Simulation summary

When the (100) surface of MgF<sub>2</sub> (P4<sub>2</sub>/mnm) (rutile phase, relaxed 1×1 slab, thickness 18.4 Å, interlayer spacing at the cut 0.49 Å, F termination on both faces) is calculated with r2SCAN (remark: may be a surface state), the E<sub>vac</sub> − E<sub>HOMO</sub> is 10 eV.
We ran r²SCAN on r²SCAN+rVV10 geometries on an N atom (bonded to 3 C and Ni; one of 2 alike) of gaseous bis(1-dimethylamino-2-propoxo)nickel (Ni(dmap)2) (one molecule in free space) and found that its ground-state QTAIM charge of N is -1.05 e and its QTAIM charge of N in the presence of the core hole, including the hole's charge is -1.11 e.